Crystal; Space group; Case; Theory; Result
Be₄ZnTe₅; P3m1; temperature: 300; DFT-r2SCAN; "r2SCAN BTE lattice thermal conductivity along c at 300 K 13.96 W/(m·K); lattice thermal conductivity enhancement on isotopic purification at 300 K (r2SCAN) 23.3 %"
Zr₃O₂; R3̄c; -; DFT-r2SCAN; calculated electronic band gap 0.00 eV
Cr₂PrSi₂C; P4/mmm; (103) face; DFT-PBEsol; electron work function 3.60 eV
Ni4B3; Pnma; -; r²SCAN, with independent particles; "imaginary part of the film's refractive index at 365 nm 2.16; film refractive index at 365 nm 2.28"
RhRuMnV; F4̄3m; -; DFT-r2SCAN; calculated electronic band gap 0.00 eV
tungsten aluminum boride MAB phase; -; (150) face; DFT-PBEsol; surface energy per unit area 2.31 J/m²
InMg₂B₂; P6₃/mmc; -; DFT-r2SCAN; K_0 89 GPa
Ti3Sn; Cmcm; -; DFT-r2SCAN; average volume per atom 18.0 A^3/atom